DFT results

ZrSc₄ in No. 87 by HISS -> volume per atom 25 Å3/atom
In₂Mg₂ScBa in No. 164 by r²SCAN -> density of electronic states g(E) within roughly 0.2 eV on either side of the Fermi level 0.566 states/eV per atom, ħω_p (directional average) 3.170 eV, ħω_p,ab 3.572 eV, unscreened plasma frequency along c 2.153 eV, mean ρ_0 × λ over crystal directions 22.16 10⁻¹⁶ Ω m², ρ_0λ within the basal plane 17.73 10⁻¹⁶ Ω m²